Compound	Symmetry	System	experiment	Functional	Remark	Result
BiSi₂NbO₈(100) slab	No. 119	10.3 Å thick	-	DFT-PBE	-	E_vac − E_CBM 4.8 eV
CsCl-type CoAl	-	-	formation enthalpy = -26.4 kcal/mol (CsCl type)	DFT-PBE	-	formation enthalpy -0.6 eV atom⁻¹
CuAuTe(010) slab	No. 63	8.9 Å thick	-	DFT-PBEsol	-	workfunction 4.3 eV
Sr₂LaTaAs₄(100) slab	No. 12	7.1 Å thick	-	revPBE	-	workfunction 1.9 eV
ScHf₃	No. 194	zirconium-on-scandium substitution (Zr_Sc), 1 in every 6 substituted	-	DFT-PBE	-	electronic density of states near the Fermi level (within about 0.4 eV) 0.903 states/eV per atom
Mo₃Al(010) slab	No. 71	6.6 Å thick	-	DFT (LDA)	-	workfunction 5.0 eV
Si2CGe	P-4m2	neutral Si-on-C antisite, 32-atom cell	-	r²SCAN+D3(BJ)-ATM+SOC	-	electronic density of states near the Fermi level (within about 0.4 eV) 0.134 states/eV per atom
Bi₅SbTe₈Se	-	free-standing 2D crystal	-	DFT (LDA)	doubtful	E_vac − E_CBM 4.9 eV
Au4In4Sn3Sb	Pm	-	-	DFT (r2SCAN)	doubtful	mixing enthalpy with respect to Amm2 AuInSn and Amm2 AuInSb 3.432 meV/atom
YSc₂In₂N₅	No. 12	neutral nitrogen vacancy (V_N) (next to 3 In, 1 Sc and 2 Y), 30 atoms per supercell, pure elements as reference	-	DFT-PBEsol	-	E_f 2.6 eV
PtCrSb₂	No. 164	-	-	DFT-PBEsol	-	bulk modulus B_0 102 GPa
FeB-type TiSi	Pnma	-	-	LAK	-	electronic density of states near the Fermi level (within about 0.4 eV) 0.327 states/eV per atom